compound; symmetry; system; theory; remark; result
rhombohedral ZnSc2O; R3m; lattice fixed to that of MgSc2O; r²SCAN; without LO-TO splitting; top zone-centre optical mode 362 1/cm
orthorhombic LaYW2N6; Amm2; -; rVV10; doubtful: it includes the strain energy of another functional's geometry; formation energy from the elements -1.09 eV atom⁻¹
Co2FeAl; Fm-3m; -3% biaxial strain in the (001) plane, other dimensions held; GGA-PBEsol; without LO-TO splitting; top zone-centre optical mode 399 1/cm
BaZr2As2; I4/mmm; -; PET-MAD-S 1.6 (machine-learned potential); -; compression modulus 54 GPa
rhombohedral Mg2In2O5; R3m; uniaxially strained by +3% along [0001]; r²SCAN; -; "cell parameter a 3.428 angstrom; unit cell dimension c 34.88 angstrom; mass density 5.029 g/cm3; average nearest-neighbour interatomic distance 2.031 angstrom; shortest Mg–X distance (X in the first shell) 1.989 angstrom; maximum first-shell bond length around magnesium 2.060 angstrom"
tetragonal ordered Ge0.5Si2Sn0.5C2; I-4; -; PET-OMAD-S (machine-learned potential); -; compression modulus 158 GPa
Hf4PtZn; Cmmm; -; HSE; -; calculated VBM–CBM gap 0.00 eV
tetragonal BaHN; I4mm; -; r²SCAN; -; "mass density 4.839 g/cm3; average nearest-neighbour interatomic distance 1.538 angstrom; cell parameter a 4.058 angstrom; unit cell dimension c 6.350 angstrom; avg. NN distance at the Ba site (10 neighbors) 2.866 angstrom"